Q: What does GGA-PBE give for CdHfSi2O7 (C2)?
A: The electron effective mass is 0.49 m₀.

Task: estimate the DFT-LDA result for rhombohedral ordered In1.5Ga0.5O3 (R3).
Answer: electron effective mass 0.16 m₀

Q: What does DFT-LDA give for monoclinic ordered Sn0.5Ge0.5O (Cm)?
A: The electron effective mass is 0.43 m₀.

Task: estimate the DFT-LDA result for ScTlMo2O8 (P-3m1) (+2.4% uniaxial strain along [0001]) (remark: doubtful).
Answer: electron effective mass 1.29 m₀

Q: What does GGA-PBEsol give for tetragonal HfSnN2F2 (P-4m2)?
A: The electron effective mass is 0.34 m₀.

Q: What does r²SCAN give for orthorhombic CaTiO3 (Imma) (keeping the SrTiO3 lattice) (remark: doubtful)?
A: The electron effective mass is 0.81 m₀.

Task: estimate the rev-vdW-DF2 result for trigonal Ge2Sc2Se5 (P-3m1).
Answer: electron effective mass 0.24 m₀

Task: estimate the PBE+D3(BJ) result for monoclinic InGaAlP3 (Cm) (-1% strain applied along the [010] axis) (remark: doubtful).
Answer: electron effective mass 0.35 m₀

Task: estimate the WC result for orthorhombic YScGaN3 (Imm2).
Answer: electron effective mass 0.35 m₀

Q: What does GGA-PBE give for MgZnO2 (P3m1) (-2% biaxial strain in the (10-10) plane)?
A: The electron effective mass is 0.25 m₀.

Q: What does DFT-LDA give for ZrTi3O8 (P-4m2)?
A: The electron effective mass is 0.59 m₀.

Q: What does GLLB-SC give for rhombohedral Sb2STe2 (R3m) (remark: doubtful)?
A: The electron effective mass is 0.18 m₀.

Q: What does DFT-LDA give for monoclinic Hg2ZnTe3 (C2) (+1% strain along the [100] axis, no transverse cell relaxation) (remark: doubtful)?
A: The electron effective mass is 0.23 m₀.

Q: What does r²SCAN give for hexagonal AlNbC2 (P6_3mc) (keeping the GaNbC2 lattice)?
A: The electron effective mass is 0.35 m₀.

Q: What does GGA-PBEsol give for In2GeSiO7 (Cm) (-1% uniaxial strain along [100])?
A: The electron effective mass is 0.30 m₀.

Q: What does GGA-PBE give for edgarbaileyite (Hg6Si2O7)?
A: The electron effective mass is 0.47 m₀.

Q: What does PW91 give for rhombohedral SrBi2SnO6 (R32)?
A: The electron effective mass is 0.59 m₀.

Q: What does GGA-PBEsol give for trigonal CaMg2Bi2 (P-3m1) (-1.5% strain applied along the [0001] axis) (remark: doubtful)?
A: The electron effective mass is 0.28 m₀.

Task: estimate the GGA-PBE result for Pb2HfTiO6 (Fm-3m).
Answer: electron effective mass 0.83 m₀

Task: estimate the BLYP result for rhombohedral ordered Mg0.2Zn0.8S (R3m) (under an applied pressure of 8 GPa).
Answer: electron effective mass 0.19 m₀

Q: What does PBE+D3(BJ) give for 2H-SnS2 (ε_biax = +1.6% in the (0001) plane, all other strains zero)?
A: The electron effective mass is 0.41 m₀.

Q: What does GGA-PBE give for KBiTe2 (R-3m)?
A: The electron effective mass is 0.15 m₀.

Q: What does GGA-PBEsol give for alpha-Hg2MoO4 (C2/c)?
A: The electron effective mass is 0.56 m₀.

Task: estimate the GGA-PBEsol result for Sc3InAlN5 (Cm) (+3.6% biaxial strain in the (100) plane, other dimensions held).
Answer: electron effective mass 0.49 m₀

Q: What does GGA-PBEsol give for rutile TiO2 (P4_2/mnm) (remark: doubtful)?
A: The electron effective mass is 0.83 m₀.
Experimentally, TiO2 (anatase, I41/amd) has an electron mass of 1 m_e (smallest effective mass, slightly oxygen-deficient).

Q: What does PBEsol+D3(BJ) give for rhombohedral ScGaO3 (R32) (under an applied pressure of 8 GPa)?
A: The electron effective mass is 0.50 m₀.

Task: estimate the PBE+D3(BJ) result for rhombohedral ordered InSe0.5S0.5 (R3m).
Answer: electron effective mass 0.11 m₀

Task: estimate the r²SCAN result for hexagonal YCl3 (P6_3/m) (under an applied pressure of 1 GPa).
Answer: electron effective mass 1.14 m₀

Task: estimate the r²SCAN result for rhombohedral ordered YSc0.5Ga0.5N2 (R-3m).
Answer: electron effective mass 0.33 m₀

Task: estimate the PBE+D3(BJ) result for orthorhombic ordered W0.25Mo0.75S2 (Pmm2) (ε_biax = +2.4% in the (010) plane).
Answer: electron effective mass 0.62 m₀

Task: estimate the r²SCAN result for monoclinic Sc2InAl3N6 (Cm) (ε_biax = -4.5% in the (001) plane, all other strains zero).
Answer: electron effective mass 0.54 m₀

Q: What does GGA-PBEsol give for KMgSb (P4/nmm) (-4.5% biaxial strain in the (110) plane)?
A: The electron effective mass is 0.28 m₀.